crystal  symmetry  case  theory  remark  result
orthorhombic calcium yttrium gold selenide (CaYAuSe3)  #62  197Au Mössbauer spectrum  r²SCAN  -  gold quadrupole splitting Δ 2.03 mm/s; V_zz(Au) 19.1 ×10²¹ V/m²; asymmetry parameter of the electric field gradient at Au 0.10
rhombohedral In4CdP4S  #160  mobile holes (h⁺)  HSE06+SOC  -  max. power factor/τ (Seebeck magnitude ≥ 100 μV/K, T = 600 K) 12 ×10¹⁰ W/(m K² s)
a-SiN1.333  -  ruthenium on the silicon site, site average  HSE06  this method failed its lab check in oxides; a learned potential made the glass  donor level (0/1+) above E_v 0.66 eV; donor level (0/1+) below E_c 3.55 eV; acceptor level (1-/0) above E_v 1.85 eV; acceptor level (1-/0) below E_c 2.36 eV; double acceptor level (2-/1-) above E_v 2.78 eV; double acceptor level (2-/1-) below E_c 1.43 eV
La3Ir2In3  P-62m  -  r²SCAN  -  V_zz(Ir) 28.2 ×10²¹ V/m²; asymmetry parameter of the electric field gradient at Ir 0.00
orthorhombic LaIrSn2 intermetallic  #63  193Ir Mössbauer spectrum  r²SCAN  -  iridium quadrupole splitting Δ -0.32 mm/s; V_zz(Ir) -2.10 ×10²¹ V/m²; asymmetry parameter of the electric field gradient at Ir 0.02
tetragonal BeCu2SiS4  #121  -  r²SCAN  -  refractive index n_⊥ for polarisation normal to c 2.519; n_c 2.671
trigonal nickel gold gallium oxide (NiAu2GaO4)  #164  -  r2SCAN+U  -  asymmetry parameter of the electric field gradient at Ni 0.35; V_zz(Au) -17.9 ×10²¹ V/m²; asymmetry parameter of the electric field gradient at Au 0.07
TiTa2O6  P-1  -  r²SCAN  -  E_form -3.04 eV/atom
orthorhombic Mo2NiIr intermetallic  #25  -  r²SCAN  -  modulus of rigidity (G) 136 GPa; elastic modulus (E) 353 GPa; Poisson ratio (ν) 0.30; ρ 13.2 g/cm³; bulk modulus B 292 GPa; A_U 0.29
tetragonal nickel gallium germanide (Ni6GaGe)  #123  -  r2SCAN+SOC  -  MAE per unit volume 0.018 MJ/m³; magnetic anisotropy energy (MAE) 0.0016 meV per magnetic atom
orthorhombic V2Pt intermetallic  #69  -  r2SCAN+SOC  -  MAE per unit volume 0.33 MJ/m³; magnetic anisotropy energy (MAE) 0.043 meV per magnetic atom
AuClF2  Pnna  197Au Mössbauer spectrum  r2SCAN+rVV10  -  gold quadrupole splitting Δ -1.17 mm/s; V_zz(Au) -11.0 ×10²¹ V/m²; asymmetry parameter of the electric field gradient at Au 0.03
trigonal zinc manganese sulfide (Zn4MnS5)  #156  -  r²SCAN  -  one-dimensional rms displacement of Zn atoms at 298 K 0.104 Å; one-dimensional rms displacement of Mn atoms at 298 K 0.113 Å; one-dimensional rms displacement of S atoms at 298 K 0.095 Å
RbKAuAs  Ama2  197Au Mössbauer spectrum  r2SCAN+rVV10  -  gold quadrupole splitting Δ -5.46 mm/s; V_zz(Au) -51.4 ×10²¹ V/m²; asymmetry parameter of the electric field gradient at Au 0.11
MgVPt2  P4/mmm  -  r2SCAN+SOC  -  MAE per unit volume 1.06 MJ/m³; magnetic anisotropy energy (MAE) 0.40 meV per magnetic atom
tetragonal Na2LiN3H6  #84  vanadium on the lithium site  r2SCAN with HSE06 band edges  further charges may be stable  donor level (0/1+) below E_c 0.18 eV